Compound & System & Theory & Result \\
\hline
aqueous-phase [Cu(CH2N5)(H2O)] & linear, singlet, ligand bound by 1 ring N; ligand, in any protonation state: 5-aminotetrazolate & ωB97M-V/SMD//B3LYP-D4 with no outer waters & Wiberg bond order from Cu to the ligand's ring N 0.32; Wiberg bond order from Cu to water 0.19 \\
aqueous-phase [Cu(C3H4N2)(OH)] & linear, singlet, ligand bound by 1 ring N, protonated at ring N; ligand, in any protonation state: imidazole & ωB97M-V/SMD//B3LYP-D4 with no outer waters & Wiberg bond order from Cu to the ligand's ring N 0.28; Wiberg bond order from Cu to hydroxide 0.30 \\
[Cu(C2H2N3)(H2O)4]⁺(aq) & square pyramidal, doublet, ligand bound by 1 ring N; ligand, in any protonation state: 1,2,3-triazole & ωB97M-V/SMD//B3LYP-D4 with no outer waters & Wiberg bond order from Cu to the ligand's ring N 0.31; lowest Wiberg bond order from Cu to water 0.07; highest Wiberg bond order from Cu to water 0.17 \\